Zr4CN3 (Pm, monoclinic) by PBEsol (remark: without LO-TO splitting) => maximum zone-center phonon frequency (no LO-TO splitting) 667 cm^-1
CrB-type YGe, [010]–[100] shear strain: +1.2% by PBEsol => frequency of the lowest Γ-point optical mode (negative values denote imaginary frequencies) 108.5 cm^-1
BaC2 (C2/m, monoclinic) by AFQMC => cohesive energy per atom 5.769 eV atom⁻¹
WRuSi2 (P-6m2, hexagonal) by LDA => mean atomic volume 14 Å^3/atom